Calculated properties

| compound | space group | case | method | remark | result |
|---|---|---|---|---|---|
| baddeleyite-type hafnium oxide | - | Mg_Hf-Sc_Hf pair, charge 0, spin 1/2, about C1 symmetry, nucleus: O with 1 O at 1.33 Å, 1 Sc at 2.28 Å, 1 Hf at 2.30 Å and 1 Mg at 2.44 Å, with the most spin | r2SCAN on HSE06 geometries | the sign means little, as η is near 1 | C_Q(¹⁷O) -14.5 MHz |
| α-Al2O3 | R-3c | La on Al's site next to a vacancy of O, charge -1, spin 1/2, about C1 symmetry, nucleus: O with 3 Al at 1.79 to 1.90 Å and 1 La at 2.45 Å, 2.45 Å from the atom with the most spin | r2SCAN on HSE06 geometries | - | C_Q(¹⁷O) 2.74 MHz; spin density integrated over the atom's Voronoi cell 0.048 electrons |
| monoclinic zirconia | - | Pd_Zr, charge -3, spin 1/2, about C1 symmetry, nucleus: O with 2 Zr at 1.96 to 2.05 Å and 1 Pd at 2.16 Å, 2.16 Å from the atom with the most spin | r2SCAN on HSE06 geometries | - | C_Q(¹⁷O) -1.31 MHz; spin density integrated over the atom's Voronoi cell 0.056 electrons |